formula, symmetry, functional, transverse speed of sound in a polycrystal [km/s], elastic Debye temperature [K], experiment
ordered Mg₀.₅Zn₀.₅Se, No. 39, PET-MAD-S 1.6 (machine-learned potential), 2.328, 267.1, -
anatase (titania), -, DFT (r2SCAN), 4.043, 600.8, "TiO2 (phase not stated): Debye temperature 760 K (limit as T approaches 0 K); TiO2 (rutile, P42/mnm): transverse speed of sound 5.4 km/s (single crystal)"
Sc₄PtCo₂Ga, No. 166, DFT (PBEsol), 2.654, 348.8, -
ZrMn₆GaSi₅, No. 187, DFT (r2SCAN), 4.458, 620.0, -
MgMnRu₂, No. 166, DFT (PBEsol), 2.877, 405.1, -
SrMoFeP2, I-4m2, DFT (PBEsol), 2.531, 323.0, -
WCoNiCu, Pmmm, DFT (r2SCAN), 1.923, 283.9, -
CuRhF₆, No. 147, SevenNet-l3i5 (machine-learned potential), 2.225, 313.6, -
LiGe2P3, Cm, PET-OMat-S (machine-learned potential), 2.677, 324.0, -
ThSnSe₃, No. 11, DFT (r2SCAN), 1.943, 209.2, -
Ga2SiSe, I-42d, PBEsol+D3, 2.743, 320.6, -
MoAu₅, No. 189, DFT (r2SCAN), 1.579, 205.5, -
Ba₄TeSI₂, No. 2, MACE-MPA-0 (machine-learned potential), 1.622, 157.0, -
CaTiSeO₆, No. 162, SevenNet-0 (machine-learned potential), 2.806, 399.1, -
LiSb₃O₄Br₂, No. 38, DFT (PBEsol), 2.232, 286.7, -
Ag₂CdSnS₂Se₂, No. 1, PET-MAD-S 1.6 (machine-learned potential), 1.303, 146.2, -